Computed values

Formula; Space group; Case; Theory; Result
CuAg9; #83; +3% equibiaxial strain in (100), other strain components zero; EAM (force field); "energy relative to the unstrained cell 20.03 meV/atom; mean in-plane stress, positive in tension 5.862 GPa"
InCu3AuNi; #187; -; PBEsol+SOC; density of states within about 0.2 eV of the Fermi level 0.402 states/eV per atom
V6WFe; P4/mmm; -; r²SCAN; density of states within about 0.2 eV of the Fermi level 0.989 states/eV per atom
L1₁-ordered CuPt; -; uniaxial strain ε = -0.5% along [11-20]; MACE-MPA-0 (machine-learned potential); volume 14 Å³/atom